Task: estimate the hybrid DFT (HSE06) result for Al₂CaSb₂O₇ (R3̄).
Answer: V/N 15 Å³ per atom

Task: estimate the r2SCAN+rVV10 result for Ga₄MnZnSe₈ (P4̄).
Answer: shear modulus μ 25 GPa and Young's modulus E 63 GPa

Task: estimate the strained cells' levels (r2SCAN, without spin-orbit coupling) result for Ga₄GeSb₂Se (I4̄2m).
Answer: electron deformation potential 4.9 eV

Task: estimate the r2SCAN+rVV10 result for the (152) facet of HfAgRbSe₃ (Cmcm).
Answer: surface formation energy 0.5 J/m^2

Task: estimate the hybrid DFT (HSE06) result for V₂MgO₅ (Cmcm).
Answer: calculated band gap 3.8 eV

Task: estimate the Boltzmann equation in r2SCAN, with Tm's mass set to 88.9 result for GaTmO₃ (P6₃cm) (temperature: 300, grain: 20, mass of: Tm, mass: 88.9).
Answer: orientation-averaged phonon thermal conductivity at 300 K from the Boltzmann transport equation using r²SCAN and a modified mass for one element 15.70 W/(m K), largest eigenvalue of κ_lat (r2SCAN, phonon BTE, T = 300 K, one element's mass altered) 19.52 W/(m K), smallest principal component of the lattice thermal conductivity tensor at 300 K from the Boltzmann transport equation with r²SCAN and a modified mass for one element 13.79 W/(m K), r2SCAN-BTE phonon thermal conductivity anisotropy factor (highest/lowest direction) at 300 K after changing the atomic mass of one element 1.42, κ_lat (avg., isotopically pure, 300 K, r2SCAN-BTE, mass of one element modified) 15.89 W/(m K) and average frequency-normalised phonon broadening at 300 K from Boltzmann transport in r2SCAN with a modified mass for one element 2.00 %

Q: What does DFT (r2SCAN) give for PtSr₂Si₃ (P6/mmm)?
A: The K_0 is 73 GPa.

Q: What does ensemble Monte Carlo (on r2SCAN's valleys corrected by HSE06) give for Ruddlesden–Popper Sn₂Ba₃O₇?
A: The Monte Carlo electron mobility along the field at 600 K is 29 cm²/(V s), the electron ⟨E⟩ at 100 kV/cm, 600 K is 0.082 eV, the average electron velocity over the first 50 nm at 100 kV/cm and 600 K is 0.28 10⁷ cm/s and the electron v_d at 100 kV/cm, 600 K is 0.29 10⁷ cm/s.

Task: estimate the DFT (r2SCAN) result for the (110) facet of Ga₃PtSc₄ (Pmm2).
Answer: surface formation energy 1.3 J/m^2

Task: estimate the DFT (r2SCAN) result for Mn₃Sr₂O₈ (C2/m).
Answer: V/N 12 Å³ per atom

Q: What does r2SCAN+rVV10 give for the (021) surface of BaCaF4 (Cmc21)?
A: The surface formation energy is 0.6 J/m^2.

Q: What does Boltzmann equation in r2SCAN, with O's mass set to 48 give for RhPdO₂ (R3̄m) (temperature: 300, mass of: O, mass: 48.0) (remark: without scattering by electrons; metallic, and in good metals electrons carry most of the heat; the lattice part leaves out scattering by electrons, so may be too high)?
A: The phonon thermal conductivity along the b axis at T = 300 K from r²SCAN Boltzmann transport calculations with the mass of one atomic species modified is 45.57 W/(m K) and the r²SCAN Boltzmann transport lattice thermal conductivity κ_lat along c at 300 K with an artificial mass for one element is 52.94 W/(m K).

Q: What does revTPSS give for TcIn (I4/mmm)?
A: The calculated band gap is 0.0 eV.

Task: estimate the r2SCAN+rVV10 result for BaAg2SiTe4 (I222).
Answer: E_f -0.6 eV/atom

Task: estimate the DFT (r2SCAN) result for WNbB₂ (Amm2).
Answer: net magnetization 0.0 Bohr magnetons per atom

Task: estimate the r2SCAN, with independent particles result for Sc₄SbTe₃ (P6₃/mmc).
Answer: k (film, λ = 365 nm) 1.48 and film n at 365 nm 2.81

Task: estimate the r2SCAN+D4 result for AlGeTe (R3̄m).
Answer: V/N 28 Å³ per atom

Task: estimate the r2SCAN, from the optical spectrum result for La4TaN5 (I4/m).
Answer: ħω_p (Drude) 3.42 eV

Task: estimate the DD-r2SCANH with spin-orbit coupling result for Na2TeO3 (P21/c).
Answer: bandgap difference (lowest direct − fundamental, DD-r2SCANH) 0.05 eV

Q: What does DFT (PBEsol) give for Ta2Ni3Si (P63/mmc) (wavelength: 633, thickness: 10)?
A: The ⟨σ_abs⟩/V over the 400–700 nm band for a small sphere in H₂O is 13.5 μm² per μm³, the ⟨σ_abs⟩/V over the 700–1350 nm band for a small sphere in H₂O is 4.4 μm² per μm³ and the mean imaginary relative permittivity ε″ due to interband transitions in the 800–2500 nm range is 45.0.

Task: estimate the r2SCAN+rVV10 result for ZnCa₃O (Pm3̄m).
Answer: K_0 53 GPa

Task: estimate the r2SCAN with the gap of HSE06, with independent particles result for BiTaO4 (Pnna).
Answer: k (film, λ = 365 nm) 0.00 and film n at 365 nm 2.44

Q: What does r2SCAN, from the optical spectrum give for AlPt₅P (P4/mmm)?
A: The ħω_p (Drude) is 3.09 eV.

Task: estimate the DFT (r2SCAN) result for SnCu₄Ge (P6̄m2).
Answer: net magnetization 0.0 Bohr magnetons per atom

Q: What does DFT (r2SCAN) give for TiY₂N₃ (Immm)?
A: The lowest zone-centre optical mode frequency is -143 cm^-1 and the frequency of the highest optical mode at q = 0 neglecting LO–TO splitting is 566 cm^-1.

Task: estimate the rev-vdW-DF2 result for Bi₃AsTe₃S₃ (P1).
Answer: mass per unit volume 6.61 g/cm³ and formation energy ΔE_cp relative to the most competing phases 38 meV/atom

Task: estimate the DFT (r2SCAN) result for V₂GdO₄ (I4₁/amd) (remark: the magnetic order is undecided).
Answer: net magnetization 0.0 Bohr magnetons per atom

Task: estimate the DFT (r2SCAN) result for Ca₄Tl₃O₉ (C2/m).
Answer: current spin polarisation (positive for majority spin) -99 %, minimum plasma frequency over all directions 0.47 eV, maximum directional plasma frequency ω_p,max 1.24 eV, resistivity–MFP product 95.0 10⁻¹⁶ Ω m², ρλ along the best axis 45.2 10⁻¹⁶ Ω m² and resistivity scaling figure of merit ρ_0 × λ (worst axis) 269.4 10⁻¹⁶ Ω m²

Q: What does r2SCAN+rVV10 give for Y₂BaSe₄ (Pnma)?
A: The net magnetization is 0.0 Bohr magnetons per atom.

Task: estimate the hybrid DFT (HSE06) result for GaZn₂AgSe₄ (I4̄2m).
Answer: calculated direct band gap 1.89 eV

When ZnS (P63mc) is measured, the band gap is 3.91 eV (2H, 2 K, gap at Gamma).
Q: What does hybrid DFT (HSE06) give for hexagonal ZnS?
A: The calculated band gap is 3.5 eV.

Task: estimate the r2SCAN+rVV10 result for the (011̄5) facet of Sb₃Se₄ (R3̄m).
Answer: surface formation energy 0.1 J/m^2